Crystal; Space group; System; Theory; Result
Al2Sn2O7; C2/m, monoclinic; -; r2SCAN; m_e* 0.33 m₀
Mo3Ru3Al5; Cm, monoclinic; -; PBE; calculated bandgap energy 0.0 eV
ordered InSe0.5S0.5; P-3m1, trigonal; -; PET-MAD-S 1.6+D3(BJ) (machine-learned potential); "VRH shear modulus G 16.20 GPa; polycrystalline Young's modulus (Hill) 41.53 GPa; elastic stiffness constant C11 73.82 GPa; elastic stiffness constant C12 26.88 GPa; elastic stiffness constant C13 13.87 GPa; elastic stiffness constant C33 43.17 GPa"
Ga3B2As4Sb; R3m, rhombohedral; under biaxial strain of +2% in the (0001) plane, other dimensions fixed; PET-OMAD-S (machine-learned potential); "E(ε) − E(0) 7.742 meV per atom; ⟨σ_∥⟩ (tension positive) 3.036 GPa"